Calculated properties

## a-SiO$_2$ (4.1 OH/nm²), bis(ethylcyclopentadienyl)ruthenium adsorbed on a full inhibitor layer of phenylphosphonic acid (bound by PhPO3H2 + OH* → PC6H6O3* + H2O; 3.4 per nm²), supercell area of 1.45 nm²
r2SCAN+rVV10 results
remark: one patch of a glass that a learned potential made; the slab has a lower form
shortest distance from the molecule's C to an inhibitor's H: 2.63 Å
elevation of the precursor's Ru above the highest non-hydrogen atom of the undisturbed layer: 1.4 Å
Bader net charge of the adsorbate: 0.01 e